Compound, System, Method, Remark, log10(k/s⁻¹) at 100 °C, log10(k/s⁻¹) at 200 °C, log10(k/s⁻¹) at 300 °C, log10(k/s⁻¹) at 400 °C
amorphous SiO2 with 4.1 OH per nm², "reaction O-H* + O-GeH3* → (O)2GeH2* + H2 (later ligand exchange; following O-H* + Ge2H6 → O-GeH3* + GeH4; the grafted Ge is bonded to one O of the surface; GeH3 = germyl), 1.45 nm² cell", transition-state theory on ωB97M-V//r2SCAN+rVV10 with a CCSD(T) cluster correction, r2SCAN+rVV10 missed its lab check on barriers; may be largely strain; one patch of a glass that a learned potential made, -17.9, -11.7, -7.6, -4.8